Task: estimate the DD-PBE0 on HSE06 geometries result for the nitrogen-magnesium pair (N_{C}–Mg_{Si}) in 4H-silicon carbide (4H polytype, charge 0, spin 1/2, on the hexagonal site of C and the quasi-cubic site of Si, about C1 symmetry, nucleus: C with 3 Si at 1.82 to 1.83 Å and 1 Mg at 2.08 Å, 3.4 Å from the atom with the most spin).
Answer: isotropic ¹³C hyperfine coupling constant 6.75 MHz, dipolar part of the ¹³C hyperfine interaction, (A∥ − A_iso)/2 5.16 MHz and ∫(ρ↑ − ρ↓) dV over the atom's Voronoi cell 0.049 electrons

Q: What does HSE06 give for the sulfur-magnesium pair (S_{C}–Mg_{C}) in cubic diamond (carbon) (charge +1, spin 1/2, about C3v symmetry, nucleus: C with 4 C at 1.51 to 1.55 Å, 2.31 Å from the atom with the most spin, mean of 6 alike)?
A: The isotropic ¹³C hyperfine coupling constant is 8.23 MHz, the dipolar part of the ¹³C hyperfine interaction, (A∥ − A_iso)/2 is 1.39 MHz, the ∫(ρ↑ − ρ↓) dV over the atom's Voronoi cell is 0.010 electrons, the atomic s spin population ρ_s (PAW sphere) is 0.001 electrons and the site-projected net spin of p character (PAW sphere) is 0.007 electrons.